DFT results

crystal, space group, system, theory, result
C₈H₁₆N₄S₂, C2/c, -, r2SCAN+rVV10 shifted to the HSE06 gap, refractive index at 589 nm (at 31° from c) 1.66; refractive index at 589 nm (at 17° from a) 1.80; refractive index at 589 nm (along b) 1.98
maricite FeNaPO₄, -, -, r2SCAN+U shifted to the HSE06 gap, onset of direct absorption at 1 per μm 4.24 eV; calculated onset above band gap 0.04 eV; onset of direct absorption at 10 per μm 5.69 eV; direct absorption at 589 nm 0.00 per μm; efficiency of an ideal solar cell 0.5 μm thick by direct absorption 0.0 %
TaMnRuGe, F-43m, -, r2SCAN, volume 13.8 Å³/atom
Ca2Sn2Bi3, C2/m, -, r2SCAN+rVV10, states at the Fermi level per eV per atom of its element (Ca 3d) 0.11; states at the Fermi level per eV per atom of its element (Sn 5s) 0.029; states at the Fermi level per eV per atom of its element (Sn 5p) 0.25; states at the Fermi level per eV per atom of its element (Bi 6s) 0.019; states at the Fermi level per eV per atom of its element (Bi 6p) 0.26
Fe₃OF₇, Cc, -, r2SCAN+U shifted to the HSE06 gap, refractive index at long wavelengths 1.62; electronic permittivity 2.62; refractive index at 589 nm 1.65; birefringence at long wavelengths 0.101; birefringence at 589 nm 0.114; Abbe number 23
Pb₃Zr₂TiO₉ (lead zirconium titanium oxide), P3m1, -, HSE06, calculated band gap 4.01 eV
TaSb₃O₈, P1, Mössbauer hyperfine parameters of 121Sb, r2SCAN, mean isomer shift against InSb -1.08 mm/s
Ag-Ga-Al compound AgGa₂Al, P3m1, -, r2SCAN, width of hyperbolic range 0.00 eV; mean interband ε2 from 800 to 2500 nm 80